orthorhombic Gd2MgO4 [Pnma] by r²SCAN → formation energy -3.3 eV/atom